First-principles data

When interstitial oxygen (Oᵢ) in alpha-quartz SiO₂ (charge -1, spin 1/2, about C1 symmetry, nucleus: O with 2 Si at 1.70 to 1.82 Å, part of the defect and with the most spin) is calculated with r²SCAN on HSE06 geometries (remark: in a test radical the isotropic part was over 25% off the all-electron value), the ¹⁷O isotropic hyperfine coupling constant is -50.4 MHz and the anisotropic ¹⁷O hyperfine coupling constant b (A∥ = a + 2b) is -90.5 MHz. When the reaction Ru(dmbd)(CO)3* → Ru(CO)3* + dmbd* on Ru(10-11) (dmbd: 2,3-dimethylbutadiene) is calculated with optB88-vdW//rev-vdW-DF2 (remark: the same calculation in rev-vdW-DF2 missed its lab check; it probably has a faster way to split; only an estimate, as no saddle converged), the activation barrier relative to the adsorbed reactant is 0.55 eV and the saddle-point energy with respect to the gaseous reactant is -3.62 eV.